cubic InP (F-43m), Ge-on-P substitution, charge 0, spin 1/2, about C1 symmetry, nucleus: P with 4 In at 2.55 to 2.58 Å, 4.13 Å from the atom with the most spin
functional: PBEsol on HSE06 geometries
remark: sensitive to the k-mesh; the isotropic part lacks core polarization; in a test radical the isotropic part was over 25% off the all-electron value
isotropic ³¹P hyperfine coupling constant: 15.8 MHz
b(³¹P) (A∥ = a + 2b): 14.3 MHz

wurtzite GaN, Be interstitial adjacent to a P-on-N substitution, charge +1, spin 1/2, about Cs symmetry, nucleus: P with 1 Be at 2.09 Å and 4 Ga at 2.24 to 2.26 Å, part of the defect, 2.09 Å from the atom with the most spin
functional: DD-PBE0 on HSE06 geometries
remark: this charge is never the stable one; the isotropic part lacks core polarization
isotropic ³¹P hyperfine coupling constant: 59.7 MHz
b(³¹P) (A∥ = a + 2b): 6.58 MHz

4H-SiC (P6_3mc), vanadium-on-Si substitution adjacent to a P-on-C substitution, 4H polytype, charge 0, spin 1, on the quasi-cubic site of C and the quasi-cubic site of Si, about C3v symmetry, nucleus: P with 3 Si at 2.15 to 2.16 Å and 1 V at 2.28 Å, part of the defect, 2.28 Å from the atom with the most spin
functional: PBEsol on HSE06 geometries
remark: the isotropic part lacks core polarization; in a test radical the isotropic part was over 25% off the all-electron value
isotropic ³¹P hyperfine coupling constant: -62.0 MHz
b(³¹P) (A∥ = a + 2b): -0.68 MHz

zincblende GaP, Sn-on-P substitution, charge 0, spin 1/2, about C1 symmetry, nucleus: P with 4 Ga at 2.34 to 2.37 Å, 3.94 Å from the atom with the most spin
functional: DD-PBE0 on HSE06 geometries
remark: the isotropic part lacks core polarization
isotropic ³¹P hyperfine coupling constant: 27.1 MHz
b(³¹P) (A∥ = a + 2b): 18.9 MHz

zircon-type HfSiO4, Si on the Hf site adjacent to a P-on-Si substitution, charge 0, spin 1/2, about C1 symmetry, nucleus: P with 4 O at 1.50 to 1.57 Å, part of the defect, 3.39 Å from the atom with the most spin
functional: DFT-HSE06
remark: the isotropic part lacks core polarization
isotropic ³¹P hyperfine coupling constant: -0.07 MHz
b(³¹P) (A∥ = a + 2b): 1.91 MHz